{"compound": "the reaction SiH3OC(CH3)(CHC(CH3)(O))* → SiH2OC(CH3)(CHC(CH3)(O))* + H* on Cu(111)", "method": "harmonic transition-state theory on rev-vdW-DF2", "remark": "this method missed its lab check on barriers; a lower, chelated state may have been missed; it probably has a faster way to split", "log10 of the forward rate constant in s⁻¹ (200 °C)": 12.4, "log10 of the forward rate constant in s⁻¹ (300 °C)": 12.4, "log10 of the forward rate constant in s⁻¹ (400 °C)": 12.3}
{"compound": "amorphous InGaZnO4 of low density (5.53 g/cm³)", "system": "O atom (bonded to 2 Ga and 1 Zn; 3.46 Å from the defect) at interstitial H (charge +1; as a hydroxyl; nearest metals Ga at 2.4 Å, In at 2.7 Å, Ga at 2.8 Å, Zn at 2.9 Å and Ga at 2.9 Å)", "method": "HSE06 on r2SCAN geometries", "remark": "such values missed their lab check; a learned potential made the glass", "quadrupole coupling C_Q of ¹⁷O [MHz]": 5.16}